r2SCAN with spin–orbit coupling run on trigonal Bi2O2S [P-3m1], mobile holes (h⁺) finished: Seebeck coefficient at 900 K (doping 1e+18 per cm³) = 782 μV/K, Seebeck coefficient at 900 K (doping 1e+19 per cm³) = 586 μV/K, Seebeck coefficient at 900 K (doping 1e+20 per cm³) = 389 μV/K, Seebeck coefficient at 900 K (doping 1e+21 per cm³) = 196 μV/K
DFT-r2SCAN run on cubic PtIn6Ga2O8 [Fm-3m], at 600 K finished: frequency below which heat is carried in 100 nm grains (50%) = 60 cm-1, frequency below which heat is carried in 100 nm grains (90%) = 138 cm-1